When a surface Ta atom (bonded to 14 Ta, and to N of the adsorbate; 2.2 Å below the adsorbate-free surface's top heavy atom) beside adsorbed atomic N on clean Ta(110) (coverage 0.81 per nm²) is calculated with RPBE ΔSCF on r²SCAN+rVV10 geometries, the core-level Ta 4f7/2 binding energy (from the Fermi level, calibrated to one measured line) is 21.99 eV and the core-level Ta 4f7/2 binding-energy shift (relative to the substrate's own line) is 0.42 eV.